Calculated properties

## Ba2TeH2 [I4/mmm]
HSE06 results
bulk modulus: 32 GPa

## Ba1 S4 Sr3 [P4/mmm, no. 123]
PET-MAD-S 1.6+D3(BJ) (machine-learned potential) results
bulk modulus: 52 GPa

## CuSnSbSe3 [P21/m]
PBEsol results
bulk modulus: 41 GPa

## Cu2 Hg1 S2 Se2 Si1 [Fmm2, no. 42]
PET-OMAD-S (machine-learned potential) results
bulk modulus: 72 GPa

## Au5 Pd7 [C2/m, no. 12]
MACE-MPA-0 (machine-learned potential) results
bulk modulus: 145 GPa

## Ge1 Sn1 Te3 [Ima2, no. 46]
LDA results
bulk modulus: 33 GPa

## Fr3Y2LuS6 [C2/m]
PET-MAD-S 1.6+D3(BJ) (machine-learned potential) results
bulk modulus: 43 GPa

## Bi2 In3 Sr2 [C2/m, no. 12]
PBEsol results
bulk modulus: 36 GPa

## Nb3 Tl1 V2 [Cmmm, no. 65]
PET-OMat-S (machine-learned potential) results
bulk modulus: 149 GPa

## Ti1 V5 [Cmmm, no. 65]
PBEsol results
bulk modulus: 176 GPa

## Pb4 Se1 Te3 [Cmmm, no. 65]
GFN1-xTB (tight binding) results
bulk modulus: 96 GPa

## Co1 Ir2 Sc1 [C2/m, no. 12]
PET-OMat-S (machine-learned potential) results
bulk modulus: 212 GPa

## Sc6Ru5 [Immm]
r2SCAN results
bulk modulus: 122 GPa

## Ge8 In1 Ni6 Tl1 Y4 [I-42m, no. 121]
PET-OMat-S (machine-learned potential) results
bulk modulus: 98 GPa

## Ag1 Au9 Cu2 [Cmmm, no. 65]
EAM (force field) results
bulk modulus: 159 GPa

## chalcopyrite AgAlS2
PBEsol results
bulk modulus: 75 GPa

## Cd3 Se1 Te3 Zn1 [Cm, no. 8]
PET-OMat-S (machine-learned potential) results
bulk modulus: 38 GPa

## Ge2 La1 Ni1 Pd1 [P4/nmm, no. 129]
SevenNet-l3i5 (machine-learned potential) results
bulk modulus: 113 GPa

## Nb1 Pt1 S2 Se2 [Pm, no. 6]
rVV10 results
bulk modulus: 43 GPa

## Ti2Pd5 [C2/c]
MEAM (force field) results
bulk modulus: 176 GPa

## Cr1 F5 K2 O1 [Cmcm, no. 63]
PBEsol results
bulk modulus: 19 GPa

## Al2 Ge4 La1 Sr2 [C2/m, no. 12]
PET-OMAD-S (machine-learned potential) results
bulk modulus: 56 GPa

## Cs3Rb2AuBiSb [R3m]
HSE06 results
bulk modulus: 14 GPa

## Cu1 S1 [F-43m, no. 216]
PBEsol results
bulk modulus: 98 GPa